DFT results

- AuCu4Mg3Zn in Fmm2, no. 42: SevenNet-l3i5 (machine-learned potential) B0 86 GPa
- GaIn5P6 in Pm, no. 6: HSE06 hybrid DFT calculated bandgap 1.45 eV
- Ge2Ru2Y in I4/mmm, no. 139: r2SCAN meta-GGA DOS near EF (about ±0.4 eV) 0.486 states/eV per atom
- Cu2MgSc in Fm-3m, no. 225: r²SCAN+D3(BJ) DOS near EF (about ±0.4 eV) 0.582 states/eV per atom
- FeCoNi in Pnma: optPBE-vdW calculated bandgap 0.00 eV
- AlCo3Zr2 in P6_3/mmc, no. 194, (10-10) surface, 4.4 Å thick film: PBEsol+SOC calculated bandgap 0.00 eV
- moissanite-6H (silicon carbide), Cd at the Si position (site 3 of 3), substituted fraction x = 1/24: r2SCAN meta-GGA (remark: doubtful: the moment doesn't fit the electron count, so bands are partly filled on this k-mesh) net μ_spin per cell 0.875 μB, maximum local spin moment 0.161 μB
- MoPt3Cu2 in P4/mmm, (101) surface, 10.7 Å film: HISS calculated bandgap 0.00 eV